DFT results

LaTiTaO6 in P312, No. 149 / r2SCAN / bulk modulus K: 150 GPa
Pd5PtSb2 in Pbam, No. 55 / PBEsol / bulk modulus K: 184 GPa
Na6LiAl3Ge2O12 in Pc, No. 7 / r2SCAN / bulk modulus K: 73 GPa
ScHfBi2 in P-3m1 / r2SCAN+rVV10 / bulk modulus K: 77 GPa
SrRhAsF in P4/nmm, No. 129 / r2SCAN / bulk modulus K: 76 GPa
Hf2Ta4W2N9 in Amm2 / r2SCAN / bulk modulus K: 269 GPa
Rh2InAl in P4/mmm, No. 123 / r2SCAN / bulk modulus K: 189 GPa
Zr15Co13Bi15 in R3m / r2SCAN / bulk modulus K: 124 GPa